Computed values

Crystal; Symmetry; System; Method; Remark; Result
monoclinic HfO2; P21/c; defect pair of hafnium-site niobium and oxygen-site sulfur; HSE; a level of Nb_Hf–S_O may be missing; "binding energy (positive if they attract) (Fermi level at mid-gap) 0.25 eV; binding energy (positive if they attract) (between neutral defects) 0.35 eV"
monoclinic ZrO2; P21/c; La on Zr's site next to interstitial F; HSE; "La_Zr–F_i(+1) can rearrange into a lower defect; the host may rearrange around La_Zr–F_i(+1); a lower state of La_Zr–F_i(+1) may be missing; F_i(+1) can rearrange into a lower defect; F_i can rearrange into a lower defect"; binding energy (positive if they attract) (La_Zr(0) + F_i(+1) → La_Zr–F_i(+1)) 2.39 eV